First-principles data

Crystal & System & Method & Remark & Intensity-weighted mean harmonic frequency [1/cm] & ν̃_harm with H replaced by ²H [1/cm] \\
\hline
amorphous SiO$_2$ with 4.1 OH/nm² & band of the rock of CH3 bonded to N (mixed with the rock of CH3 bonded to C; rock of CH2 bonded to C and N; the lower in wavenumber of 2 such; 4 modes per cell) at the reacting site before the step (O)2Hf(NEtMe)2* + H2O → (O)2Hf(NEtMe)(OH)* + HNEtMe (earlier: Hf(NEtMe)4 binds at O-H and loses NEtMe as HNEtMe, then the grafted group loses NEtMe as HNEtMe to another O-H), slab model with a cell area of 1.5 nm² & r2SCAN+rVV10 & such values missed their lab check in r2SCAN+rVV10; one small patch, and a learned potential made the glass & 1140 & 914 \\